Calculated properties

gaseous BMe2(NHtBu), name: (tert-butylamino)dimethylborane; binary-encounter-Bethe (BEB) theory on G0W0 levels//ωB97X-D3(BJ) (remark: not checked against measurements); total cross section for ionization by electron impact at 70 eV: 22.6 Å²; total cross section for ionization by electron impact at 100 eV: 21.9 Å²; total cross section for ionization by electron impact at 200 eV: 17.2 Å²; total cross section for ionization by electron impact at 500 eV: 10.0 Å²; total cross section for ionization by electron impact at 1000 eV: 6.05 Å²
gaseous Bi(OtBu)3, name: tris(tert-butoxo)bismuth; binary-encounter-Bethe (BEB) theory on G0W0 levels//ωB97X-D3(BJ) (remark: not checked against measurements); total cross section for ionization by electron impact at 70 eV: 45.7 Å²; total cross section for ionization by electron impact at 100 eV: 44.6 Å²; total cross section for ionization by electron impact at 200 eV: 35.4 Å²; total cross section for ionization by electron impact at 500 eV: 20.8 Å²; total cross section for ionization by electron impact at 1000 eV: 12.6 Å²
gaseous AuI, name: gold monoiodide; binary-encounter-Bethe (BEB) theory on G0W0 levels//ωB97X-D3(BJ) (remark: not checked against measurements); total cross section for ionization by electron impact at 70 eV: 12.3 Å²; total cross section for ionization by electron impact at 100 eV: 11.6 Å²; total cross section for ionization by electron impact at 200 eV: 9.00 Å²; total cross section for ionization by electron impact at 500 eV: 5.22 Å²; total cross section for ionization by electron impact at 1000 eV: 3.15 Å²